DFT results

V5GaAl2, (100) film, about 9 Å thick ({110} on the underlying tetragonal axes), with Zn for the outermost Al / HSE06 hybrid DFT / average DOS within approximately ±0.2 eV of the Fermi level 0.554 states/eV per atom
Cs2KCrBr6 (Fm-3m) / r²SCAN+rVV10 / net spin moment 0.30 μB/atom
tetragonal LaIr2B2C (1 0 0) surface (I4/mmm), 5.8 Å thick film / vdW-DF-cx / electron work function 4.00 eV
trigonal BaVAsO6 (11-20) surface (P312), 5.0 Å thick film / SCAN / valence band maximum below the vacuum level 8.02 eV
monoclinic HfGeN2O (0 1 0) surface (Cc), 12.3 Å thick film / DFT-LDA / electron affinity 2.93 eV
Y3NbO7 (C2221) / SCAN / computed energy gap 3.31 eV
RePtFe2 (C2/m) / DFT (PBEsol) (remark: not the ground state) / formation energy per atom -0.04 eV/atom
tetragonal SrCa11 (P4/mmm), barium replacing calcium (site 3 of 5), 1 of 22 replaced / AM05 / average DOS within approximately ±0.4 eV of the Fermi level 1.166 states/eV per atom
In5Al3As8 (P222), neutral Al vacancy (site 2 of 2), 32-atom cell / r2SCAN meta-GGA / mean outward relaxation of the nearest neighbours around the defect -0.177 angstrom / maximum host-atom displacement 0.201 angstrom
monoclinic Ga6Te5Se (Cm) / rVV10 / bulk elastic modulus 26 GPa
orthorhombic ordered Ge0.75Si0.25 (Pmc2_1), arsenic replacing germanium (site 3 of 3), 1 of 24 replaced / optB88-vdW (remark: doubtful: it includes the strain energy of another functional's geometry) / substitution energy 0.44 eV
monoclinic Zr2PtGe (0 1 0) surface (P2_1/m), 3.9 Å thick film / HISS+SOC / average DOS within approximately ±0.2 eV of the Fermi level 0.717 states/eV per atom
hexagonal Sc5Si3 (P6_3/mcm), copper replacing silicon, 1 of 12 replaced / HISS / average DOS within approximately ±0.4 eV of the Fermi level 0.481 states/eV per atom
cubic RhInBi (1 1 0) surface (F-43m), 6.8 Å thick film / r2SCAN meta-GGA / electron work function 4.34 eV
monoclinic AgGa2S3I (Cm) / DFT (PBEsol) (remark: doubtful: it relaxed to a cell whose proportions differ from the given one's by over 8%) / computed widest band gap in the vicinity of the Fermi level 0.974 eV / computed E_LUMO − E_HOMO 0.974 eV
tetragonal Mg3Zn2Sn (P4/mmm), neutral zinc vacancy defect, supercell size: 54 atoms / vdW-DF3-opt1 (remark: doubtful) / average DOS within approximately ±0.4 eV of the Fermi level 0.343 states/eV per atom
trigonal NbW3Se6Te2 (P3m1), arsenic replacing tellurium (site 1 of 2), 1 of 6 replaced / r2SCAN meta-GGA / average DOS within approximately ±0.4 eV of the Fermi level 0.388 states/eV per atom
tetragonal W2IrRh (1 0 0) surface (I4/mmm), 7.7 Å thick film / BLYP / average DOS within approximately ±0.2 eV of the Fermi level 0.985 states/eV per atom
trigonal TaNbMo5P7 (P3m1), neutral phosphorus interstitial, supercell size: 42 atoms / DFT (PBEsol) / average DOS within approximately ±0.4 eV of the Fermi level 0.464 states/eV per atom
tetragonal Ca2Pd4Ga3Sn (P-4m2), neutral gallium vacancy defect (4-fold site), supercell size: 30 atoms / HSE06 hybrid DFT / average DOS within approximately ±0.4 eV of the Fermi level 0.401 states/eV per atom
tetragonal Ga2Te5 (1 0 1) surface (I4/m), 15.4 Å thick film / PET-MAD-S 1.6+D3(BJ) (machine-learned potential) / specific surface energy 0.44 J/m²
trigonal VTa4NbC6 (P-3m1), neutral vanadium antisite on the tantalum site (site 1 of 2), supercell size: 48 atoms / r²SCAN+SOC / average DOS within approximately ±0.4 eV of the Fermi level 0.346 states/eV per atom
tetragonal Fr2AgAuCl6 (1 0 0) surface (I4/mmm), 10.9 Å thick film / HISS / valence band maximum below the vacuum level 7.43 eV
rhombohedral Ti5Ga2N3 (R-3m) / LAK (remark: doubtful: it includes the strain energy of another functional's geometry) / formation energy per atom -1.33 eV/atom